Formula  System  Theory  Remark  Result
the reaction ZrBr4* → ZrBr3* + Br* on Si-terminated ZrSi2(021) (axes c < a < b)  -  r2SCAN+rVV10//rev-vdW-DF2  this method puts whole depositions too far uphill  reaction energy with each species adsorbed separately -0.97 eV
Si(111) with one H bonded to every outermost Si atom  etch step I2(g) → I (on its neighbour I) + I (on the site's own Ge), with the surface's Ge-I parted, which frees I2 (the first reaction of I2 near the Ge-Si back bond of (*Si)GeI3), 1.15 nm² cell  r2SCAN+rVV10  -  I–I distance at the saddle point, bond broken by the reaction 2.97 Å; lower bound on the imaginary-mode wavenumber of the transition state 120 cm^-1
corundum (aluminum(III) oxide)  vacancy-N pair (V_O–N_O), charge +2, spin 1/2, about C1 symmetry, nucleus: O with 4 Al at 1.83 to 2.03 Å, 2.78 Å from the atom with the most spin  DFT-HSE06  -  ¹⁷O isotropic hyperfine coupling constant -9.34 MHz; ¹⁷O dipolar hyperfine coupling T (A∥ = a_iso + 2T) -5.35 MHz; ¹⁷O NQCC 2.24 MHz; asymmetry of the EFG tensor 0.65; integrated spin magnetization in the atom's Voronoi volume 0.030 electrons; atomic s spin population ρs (PAW sphere) 0.001 electrons
gas-phase dissociation SiHMe3 → SiHMe2 + CH3  -  ωB97M-V//ωB97X-D3(BJ)  not checked against measurements  bond strength (BDE, 0 K) 3.95 eV
a-InGaZnO4 (cooling rate 270 K/ps)  O atom (bonded to 2 In and 1 Ga; 2.60 Å from the defect) at interstitial H (charge +1; as a hydroxyl; nearest metals Ga at 2.5 Å, In at 2.7 Å, Zn at 3.0 Å, In at 3.2 Å and Ga at 3.6 Å)  HSE06 on r2SCAN geometries  such values missed their lab check; a learned potential made the glass  NQCC C_Q for ¹⁷O 5.46 MHz
aqueous conversion of [Co(C3H6NO2)(H2O)4]⁺ (octahedral, quartet, ligand bound by 1 amine N and 1 carboxyl O) to [Co(C3H6NO2)(H2O)3]⁺ (trigonal bipyramidal, quartet, ligand bound by 1 amine N and 1 carboxyl O)  balanced by liquid water; ligand, in any protonation state: β-alaninate  ωB97M-V/SMD//B3LYP-D4 with no outer waters  not checked against measurements  Gibbs energy change under standard-state conditions at 25 °C 16.7 kJ mol⁻¹
baddeleyite-type hafnium(IV) oxide  Mo in an interstitial position, net spin 1 μB at charge +3 and 2 μB at charge +2, in a metastable form at charge +2  DFT-HSE06  a lower electronic state was found; the host also self-traps holes; such barriers missed their lab check, and real ones can be far lower  classical barrier to hole trapping by the defect in charge state +2, from configuration-coordinate curves 1.33 eV; Marcus barrier for hole capture in charge state +2 0.53 eV
adsorbed CCHCC on Ru(10-11)  -  rev-vdW-DF2  -  adsorbate net charge from Bader charge analysis -1.15 e; Δφ on adsorption at 0.93 nm² per adsorbate -0.19 eV; highest harmonic vibrational frequency of the adsorbate 3058 cm^-1